First-principles data

initially bare Cu(111), then modified (added S: 6.1 per nm²), recoil ejection of S from the surface, kick along the outward normal to the S atom, which has 3 S-Cu bonds to the surface and is outermost, 0.66 nm² cell at 0 K / r2SCAN+rVV10 on r2SCAN geometries (remark: the same calculation in r2SCAN missed its lab check on differences between elements' cohesive energies) / vertical dissociation energy for removing a neutral sulfur atom at fixed geometry: 4.54 eV
rearranged form of bare monoclinic HfO2(001), then modified (O replaced by 2 Cl: 0.9 per nm²), recoil ejection of Cl from the surface, kick along the outward normal to the Cl atom, which has 1 Cl-Hf bond to the surface and is outermost, 1.06 nm² cell at 0 K / r2SCAN+rVV10 on r2SCAN geometries (remark: not checked against measurements) / vertical dissociation energy for removing a neutral chlorine atom at fixed geometry: 5.75 eV